Crystal & Space group & Case & Theory & Remark & Result & expt. \\
\hline
tetragonal BaYAs & I4/mmm, tetragonal & ε_biax = +1% in the (110) plane & DFT (PBE) & - & density of states within about 0.2 eV of the Fermi level 1.042 states/eV per atom; energy relative to the unstrained cell 2.058 meV/atom; mean in-plane stress, positive in tension 1.151 GPa & - \\
In2AuCl3 & P-3m1 & - & LDA (VWN) & - & mean electron effective mass 0.29 electron masses & - \\
beta′-AuZn & - & - & DFT (PBEsol) & doubtful & mean Fermi velocity 15.22 10⁵ m/s & - \\
SnSi7C8 & Pm & - & DFT (LDA) & - & mean electron effective mass 0.35 electron masses & - \\
trigonal ScCu2InO4 & P-3m1, trigonal & - & DFT (PBE) & - & density 5.326 g/cm³; mean distance to the nearest neighbour 1.927 Å; lattice constant a 3.302 Å; lattice constant c 11.59 Å; mean distance from the In site to its 6 nearest neighbours 2.200 Å & - \\
β-silicon carbide & - & - & SevenNet-l3i5 (machine-learned potential) & - & shear modulus (Hill average) 124.8 GPa; Young's modulus (Hill average) 309.1 GPa; energy relative to the R3m structure -1.25 meV/atom; Poisson's ratio (Hill average) 0.238; Vickers hardness (empirical estimate) 18.85 GPa; longitudinal speed of sound in a polycrystal 10.70 km/s & shear modulus 168.3 GPa (β, cubic), Young's modulus 430 GPa (β, cubic), Poisson's ratio 0.21 (CVD, 99.9995% pure), microindentation hardness 2500 kgf/mm² (β, cubic), longitudinal speed of sound 11.2 km/s (cubic) \\
β-quartz germania & P6222, hexagonal & - & hybrid DFT (HSE06) & - & calculated smallest direct gap 4.985 eV & GeO2 (rutile, P42/mnm): band gap 4.68 eV \\
triclinic MgCdZnO3 & P1, triclinic & ordering with P1 symmetry, 69% of pairs unlike & DFT (PBEsol) & - & formation energy -1.73 eV per atom & - \\
NaAuCl2 & P3m1 & - & PBE+SOC & - & volume 28.1 Å³ per atom & - \\
tetragonal tungsten(VI) oxide & P4/nmm, tetragonal & -3% biaxial strain parallel to (001), zero out-of-plane strain & DFT (r2SCAN) & doubtful & mean electron effective mass 0.28 electron masses & unstrained WO3 (P21/c): electron mass 0.9 m_e (298 K, approximate value) \\
orthorhombic Al2PCl & Pmn21, orthorhombic & - & MACE-MPA-0 (machine-learned potential) & - & lowest optical phonon at the zone centre (negative if imaginary) 43.05 cm⁻¹ & - \\
orthorhombic Co6GeSi5 & Pmm2, orthorhombic & uniaxial ε_[001] = -2.25%, ε_⊥ = 0 & DFT (PBE) & - & net magnetic moment 0.23 μB per atom & - \\